Simulation summary

1. isolated slab with 8 metal-atom layers built from bulk ferroelectric Pca21 HfO2 in the (101) orientation, c as polar axis, F⁻ bound to the positive polar surface and F on O sites of the negative one, areal density 2 per 36 Å² each: r2SCAN+rVV10 (remark: the same calculation in HSE06 missed its lab check; it may have no barrier to the lower form; only metastable; the k-mesh can miss a band edge) ionisation energy (from the bulk band edge, polarization's positive face) 7.39 eV, ionisation energy (from the bulk band edge, polarization's negative face) 6.92 eV
2. slab model of the monoclinic ZrO2 (011) surface (P21/c, free-standing, 8 cation layers), surface peroxide formed by adding 1 O to each face of the 38 Å² cell: r2SCAN+rVV10 (remark: the same calculation in HSE06 missed its lab check; the k-mesh can miss a band edge) ionisation energy (from the bulk band edge, mean of both faces) 7.25 eV
3. isolated slab with 8 metal-atom layers built from bulk antipolar Pbca Hf0.5Zr0.5O2 in the (010) orientation, indexed with a = 10.0 Å, b = 5.2 Å, c = 5.1 Å, alternating Hf/Zr layers, no adsorbates: one-shot HSE06 on r2SCAN+rVV10 orbitals and geometries (remark: not checked against measurements; the k-mesh can miss a band edge) ionisation energy (face with the higher vacuum level) 9.08 eV, ionisation energy (face with the lower vacuum level) 8.10 eV, electron affinity (face with the higher vacuum level) 4.42 eV, electron affinity (face with the lower vacuum level) 3.45 eV, calculated band gap (counting any surface states) 4.66 eV